| formula | case | theory | remark | doping energy per Ce atom, fluorite CeO2 source and m-ZrO2 sink [eV per Ce] |
|---|---|---|---|---|
| Pca2_1 ZrO2 (001) slab in vacuum (6 cation layers) | polar axis [001], (1×2) slab, 2 OH⁻/H⁺ adsorbed on the positive/negative faces and 1 Zr-site Ce per 53 Å² cell, dopants in the first cation layer of the negatively polarized face | one-shot HSE06 on r2SCAN+rVV10 orbitals and geometries | not checked against measurements | -0.300 |